Q: What does r²SCAN give for amorphous (HfO2)0.573(ZrO2)0.257(Al2O3)0.094(Y2O3)0.076 (remark: a learned potential made the glass)?
A: The static dielectric constant is 18.0.

Task: estimate the r²SCAN result for amorphous Ge25Sb14Te6Se55 (at.%) (remark: a learned potential made the glass).
Answer: static dielectric constant 17.1

Q: What does r²SCAN give for amorphous (SiO2)0.732(B2O3)0.093(ZnO)0.175 (remark: a learned potential made the glass)?
A: The static dielectric constant is 4.56.

Q: What does r²SCAN give for amorphous (TiO2)0.512(Al2O3)0.25(HfO2)0.237 (remark: a learned potential made the glass)?
A: The static dielectric constant is 16.9.

Q: What does r²SCAN give for amorphous (Al2O3)0.562(SrO)0.266(SiO2)0.172 (remark: a learned potential made the glass)?
A: The static dielectric constant is 8.78.

Task: estimate the r²SCAN result for amorphous Y0.61Hf0.23Al0.16O0.893N0.481 (remark: a learned potential made the glass).
Answer: static dielectric constant 18.9

Task: estimate the r²SCAN result for amorphous Al47Ca38Si15 oxide (remark: a learned potential made the glass).
Answer: static dielectric constant 9.42

Q: What does r²SCAN give for amorphous As31Te50Se19 (at.%) (remark: a learned potential made the glass)?
A: The static dielectric constant is 22.1.